DFT results

DFT (r2SCAN) run on Ni₃VMg₂Sb₃ in Cc finished: formation energy = -0.4 eV per atom
DFT (r2SCAN) run on InMgLa₂ in P4/mmm finished: formation energy = -0.4 eV per atom
DFT (r2SCAN) run on GaIr₂Sc in P4/mmm finished: formation energy = -0.9 eV per atom
DFT (r2SCAN) run on LaCsGe₂O₆ in C2/c finished: formation energy = -2.4 eV per atom
DFT (r2SCAN) run on Cs2AlF6 in Fm-3m finished: formation energy = -3.1 eV per atom
r2SCAN+rVV10 run on Tl₂POF₅ in I4mm finished: formation energy = -2.3 eV per atom
DFT (r2SCAN) run on SnSc₄CSb in Cmcm finished: formation energy = -0.9 eV per atom
r2SCAN+rVV10 run on Sn₆P₂TeSe₃ in C2/m finished: formation energy = -0.2 eV per atom